1. Pa2CH2 (P-3m1): DFT (r2SCAN) reflectivity at 450 nm 38 %, reflectivity at 550 nm 37 %, reflectivity at 633 nm 40 %, reflectivity at 650 nm 41 %
2. ScRh$_{2}$Si (I4/mmm): DFT (r2SCAN) reflectivity at 450 nm 44 %, reflectivity at 550 nm 44 %, reflectivity at 633 nm 46 %, reflectivity at 650 nm 48 %
3. VAl$_{2}$ (I4$_{1}$/amd): DFT (r2SCAN) reflectivity at 450 nm 41 %, reflectivity at 550 nm 46 %, reflectivity at 633 nm 49 %, reflectivity at 650 nm 50 %
4. La5Ir2Ge5 (C2/m): DFT (r2SCAN) reflectivity at 450 nm 45 %, reflectivity at 550 nm 43 %, reflectivity at 633 nm 45 %, reflectivity at 650 nm 46 %